Computed values

| compound | symmetry | functional | min. optical phonon freq. at Γ (imag. as negative) [cm-1] |
|---|---|---|---|
| ordered AlP0.5As0.5 | R3m | GGA-PBEsol | 85.28 |
| Ge2SnTiO6 | Pmm2 | GGA-PBE | -138.5 |